{"formula": "MgY2HfO6", "sg": "R-3, rhombohedral", "xc": "DFT (PBEsol)", "bulk modulus [GPa]": 114}
{"formula": "ZnSnHg4S2Se4", "sg": "Cm, monoclinic", "xc": "PET-OMat-S (machine-learned potential)", "bulk modulus [GPa]": 37}